Relaxed structures from a DFT study of tmeda adsorbed on Al-terminated Ni2Al3(10-11)

They can include metastable forms and reference structures, such as a clean host or a free molecule. Learned potentials proposed many of the starting structures, and made any amorphous part.

A slab (Al60C6H16N2Ni30), relaxed in rev-vdW-DF2 with the first 50 atoms held:
114
Lattice="11.7163 0 0 -5.5533 10.3166 0 0 0 25" pbc="T T F"
Al 5.361 1.13 6
Al 1.908 3.193 6
Al -1.546 5.256 6
Al 6.716 7.32 6
Al 3.262 9.383 6
Al 2.685 0.572 6.107
Al 8.154 1.882 6.054
Al -0.769 2.635 6.107
Al 4.7 3.946 6.054
Al 7.493 4.698 6.107
Al 1.246 6.009 6.054
Al 4.039 6.762 6.107
Al -2.208 8.072 6.054
Al 0.585 8.825 6.107
Al 6.055 10.136 6.054
Ni 9.837 0.777 7.418
Ni 6.383 2.841 7.418
Ni 2.929 4.904 7.418
Ni -0.524 6.967 7.418
Ni -3.978 9.031 7.418
Ni 7.162 0.221 7.528
Ni 3.708 2.284 7.528
Ni 0.254 4.348 7.528
Ni -3.2 6.411 7.528
Ni 5.063 8.474 7.528
Al 2.598 0.427 8.839
Al -0.856 2.49 8.839
Al 7.407 4.553 8.839
Al 3.953 6.617 8.839
Al 0.499 8.68 8.839
Al 5.391 1.179 8.892
Al 8.184 1.932 8.946
Al 1.937 3.243 8.892
Al 4.73 3.995 8.946
Al -1.517 5.306 8.892
Al 1.276 6.059 8.946
Al 6.746 7.369 8.892
Al -2.178 8.122 8.946
Al 3.292 9.433 8.892
Al 6.085 10.185 8.946
Ni 7.074 0.074 10.257
Ni 3.62 2.138 10.257
Ni 0.166 4.201 10.257
Ni -3.287 6.264 10.257
Ni 4.975 8.328 10.257
Ni 0.945 1.582 10.366
Ni 9.207 3.645 10.366
Ni 5.753 5.708 10.366
Ni 2.299 7.771 10.366
Ni -1.155 9.835 10.366
Al 8.112 1.801 11.641
Al -2.261 7.988 11.639
Al 6 10.049 11.629
Al 2.624 0.473 11.73
Al 5.439 1.229 11.737
Al -0.837 2.522 11.715
Al 1.969 3.301 11.733
Al 4.636 3.853 11.702
Al 7.417 4.566 11.712
Al 1.195 5.91 11.701
Al 3.948 6.615 11.696
Al 0.495 8.668 11.684
Al -1.495 5.36 11.766
Al 6.761 7.406 11.768
Al 3.311 9.463 11.785
Ni 0.831 1.386 13.149
Ni 9.113 3.45 13.187
Ni 5.665 5.536 13.198
Ni 2.178 7.596 13.226
Ni -3.923 9.102 13.242
Ni -1.284 9.664 13.172
Ni 9.878 0.873 13.266
Ni 6.392 2.97 13.322
Ni 2.99 4.998 13.326
Ni -0.417 7.041 13.325
Al 5.194 1.216 14.381
Al 7.929 1.586 14.396
Al 1.954 3.131 14.373
Al -1.486 5.206 14.445
Al 4.128 6.903 14.389
Al -2.35 7.783 14.403
Al 0.648 9.038 14.367
Al 5.898 9.862 14.4
Al 2.642 0.565 14.537
Al -0.694 2.681 14.478
Al 7.596 4.787 14.45
Al 6.742 7.306 14.469
Al 3.265 9.389 14.497
Al 4.612 3.886 14.686
Al 1.174 5.785 14.661
H 3.404 6.317 16.661
H 2.54 3.635 16.836
H 1.728 8.057 16.844
N 4.592 4.013 16.948
N 1.358 5.966 16.909
H -0.002 7.588 16.899
H 4.241 1.927 17.128
H 5.964 2.401 17.086
H 5.39 5.994 17.096
H 6.574 4.684 17.223
H 0.559 4.024 17.306
C 1.002 7.357 17.282
C 3.204 4.282 17.436
H -0.608 5.351 17.36
C 2.765 5.744 17.36
C 4.971 2.674 17.469
C 5.557 4.99 17.508
C 0.42 5.065 17.623
H 2.882 6.218 18.354
H 1.008 7.468 18.383
H 3.141 3.933 18.484
H 4.995 2.698 18.575
H 5.482 5.013 18.611
H 0.56 5.163 18.716

A slab (Al60C6H16N2Ni30), relaxed in rev-vdW-DF2 with the first 50 atoms held:
114
Lattice="11.7163 0 0 -5.5533 10.3166 0 0 0 25" pbc="T T F"
Al 5.361 1.13 6
Al 1.908 3.193 6
Al -1.546 5.256 6
Al 6.716 7.32 6
Al 3.262 9.383 6
Al 2.685 0.572 6.107
Al 8.154 1.882 6.054
Al -0.769 2.635 6.107
Al 4.7 3.946 6.054
Al 7.493 4.698 6.107
Al 1.246 6.009 6.054
Al 4.039 6.762 6.107
Al -2.208 8.072 6.054
Al 0.585 8.825 6.107
Al 6.055 10.136 6.054
Ni 9.837 0.777 7.418
Ni 6.383 2.841 7.418
Ni 2.929 4.904 7.418
Ni -0.524 6.967 7.418
Ni -3.978 9.031 7.418
Ni 7.162 0.221 7.528
Ni 3.708 2.284 7.528
Ni 0.254 4.348 7.528
Ni -3.2 6.411 7.528
Ni 5.063 8.474 7.528
Al 2.598 0.427 8.839
Al -0.856 2.49 8.839
Al 7.407 4.553 8.839
Al 3.953 6.617 8.839
Al 0.499 8.68 8.839
Al 5.391 1.179 8.892
Al 8.184 1.932 8.946
Al 1.937 3.243 8.892
Al 4.73 3.995 8.946
Al -1.517 5.306 8.892
Al 1.276 6.059 8.946
Al 6.746 7.369 8.892
Al -2.178 8.122 8.946
Al 3.292 9.433 8.892
Al 6.085 10.185 8.946
Ni 7.074 0.074 10.257
Ni 3.62 2.138 10.257
Ni 0.166 4.201 10.257
Ni -3.287 6.264 10.257
Ni 4.975 8.328 10.257
Ni 0.945 1.582 10.366
Ni 9.207 3.645 10.366
Ni 5.753 5.708 10.366
Ni 2.299 7.771 10.366
Ni -1.155 9.835 10.366
Al 4.646 3.868 11.643
Al 1.188 5.935 11.632
Al -2.241 7.991 11.615
Al 6.013 10.047 11.639
Al 2.633 0.457 11.729
Al 5.415 1.248 11.721
Al 8.095 1.793 11.69
Al -0.866 2.487 11.685
Al 7.421 4.565 11.714
Al 3.962 6.659 11.732
Al 3.34 9.489 11.72
Al 1.951 3.286 11.771
Al -1.497 5.333 11.799
Al 6.775 7.401 11.771
Al 0.526 8.722 11.752
Ni 0.853 1.396 13.165
Ni 5.638 5.539 13.176
Ni 2.154 7.565 13.235
Ni -3.953 9.117 13.242
Ni -1.266 9.606 13.232
Ni 9.864 0.892 13.291
Ni 6.464 2.921 13.287
Ni 9.082 3.438 13.255
Ni 2.987 4.97 13.253
Ni -0.471 7.053 13.286
Al 5.341 1.11 14.35
Al -2.458 7.711 14.318
Al 3.248 9.359 14.35
Al -0.65 2.756 14.38
Al 4.581 3.701 14.424
Al 1.052 5.642 14.372
Al 5.891 9.905 14.414
Al 2.71 0.584 14.499
Al 1.979 3.121 14.483
Al 7.529 4.82 14.454
Al -1.57 5.231 14.521
Al 4.038 6.794 14.504
Al 6.623 7.339 14.485
Al 7.98 1.607 14.639
Al 0.613 8.87 14.616
H -1.222 7.517 16.816
H -1.608 9.273 16.815
H 5.699 0.552 16.877
H 10.16 1.173 16.883
N 8.087 1.618 16.898
H 9.76 2.92 16.905
N 0.461 8.806 16.854
H 2.854 9.869 16.864
H 6.17 2.523 17.149
H 0.969 6.773 17.092
H 2.366 7.872 17.106
H 7.55 3.638 17.179
C -0.942 8.499 17.226
C 9.481 1.931 17.298
C 7.79 0.256 17.448
C 1.326 7.754 17.439
C 0.763 10.151 17.442
C 7.203 2.644 17.499
H -1.049 8.475 18.326
H 9.571 1.939 18.4
H 8.167 0.235 18.488
H 1.274 7.783 18.543
H 0.385 10.143 18.483
H 7.24 2.586 18.603
